We ran hybrid DFT (HSE06) on Cu substituting for Ta (site 1 of 2) in SrTa4O11 in P6322 (1 in 8) and found that its substitution energy is 14.60 eV.
We ran DFT (r2SCAN) on nitrogen at the oxygen position (next to 2 Ta) in NaBa₃Ta₂O₉ in P-3m1 (1/18 substitution) and found that its substitution energy is 5.00 eV.
We ran DFT (PBEsol) on lithium at the titanium position (site 1 of 2) in barium titanium oxide in C222₁ (1/6 substitution) and found that its substitution energy is 9.58 eV.
When sulfur at the oxygen position (3-fold site) in ordered Sn₀.₅Si₀.₅O₂ in Cmmm (1/16 substitution) is calculated with DFT (r2SCAN), the substitution energy is 4.26 eV.
We ran MACE-MPA-0 (machine-learned potential) on Ba substituting for Sr in SrCaAu2Sn2 in P-3m1 (1 in 6) and found that its substitution energy is 0.01 eV.
When nitrogen at the carbon position (site 3 of 5) in Si₆C₅Ge in Pm (1/10 substitution) is calculated with SG4 (remark: doubtful: it includes the strain energy of another functional's geometry), the substitution energy is -0.36 eV.
When Sb substituting for Se (site 4 of 4) in HfZr2TaSe8 in C2/m (1 in 16) is calculated with r²SCAN+D3(BJ)-ATM (remark: doubtful), the substitution energy is 2.56 eV.
We ran optPBE-vdW on nickel at the copper position in LaCu₄Ga in F-43m (1/16 substitution) and found that its substitution energy is -0.01 eV.
When Pt substituting for Cu in B2 PdCu in Pm-3m (1 in 16) is calculated with r²SCAN+SOC, the substitution energy is 0.50 eV.
We ran MACE-MPA-0 (machine-learned potential) on gold at the lithium position in lithium niobite in P6₃/mmc (1/8 substitution) and found that its substitution energy is 5.75 eV.
When Zn substituting for Ir in MoIr3 in P63/mmc (1 in 18) is calculated with DFT (LDA) (remark: doubtful: it includes the strain energy of another functional's geometry), the substitution energy is 0.82 eV.
When platinum at the silicon position in iron disilicide in P4/mmm (1/16 substitution) is calculated with MS-PBEl (remark: doubtful: it includes the strain energy of another functional's geometry), the substitution energy is 0.07 eV.